First-principles data

r²SCAN+U predicts that Ba8Mn13Pd3O40 (space group #10) has a calculated density of 5.53 g/cc and a formation energy with respect to competing phases of 23 meV/atom.

r²SCAN gives WOsSn (space group F-43m) a calculated density of 14.27 g/cc, a formation energy with respect to competing phases of 189 meV/atom and an atomisation energy per atom of 6.28 eV/atom.

r²SCAN+U predicts that Mn2GeRuO6 (space group #146) has a volume of 10 Å³/atom.

r²SCAN+U gives Rb2LiCoF6 (space group #166) a formation energy of -2.8 eV/atom.

r²SCAN+U gives Na3LiFe4O8 (space group #212) a largest site-resolved magnetic moment of 4.01 μB, a μ_0M_s of 0.00 T and an energy change from FM to the most stable non-FM ordering of -2 meV per magnetic atom.

r²SCAN predicts that ScMnFeGe (space group #216) has a largest site-resolved magnetic moment of 3.51 μB, a μ_0M_s of 0.85 T, a magnitude of the spin polarization at the Fermi level of 33 % and an energy change from FM to the most stable non-FM ordering of -37 meV per magnetic atom.

r²SCAN gives Cs5AuSn4 (space group #148) (non-spin-polarized) a calculated density of 4.24 g/cc and an atomisation energy per atom of 2.31 eV/atom.

r²SCANh gives Ra2CdWO6 (space group #164) a volume of 18 Å³/atom.

r²SCAN+rVV10 gives He2MoS2 (space group P3m1) a total magnetic moment per atom of 0.0 μ_B/atom.

r²SCAN predicts that Li3Mn2OsO6 (space group C2/m) has a calculated band gap of 0.0 eV.

r²SCAN predicts that KIn(CN2)2 (space group #166) has a volume of 14 Å³/atom.

r²SCAN gives KPt2B (space group #139) a volume of 22 Å³/atom.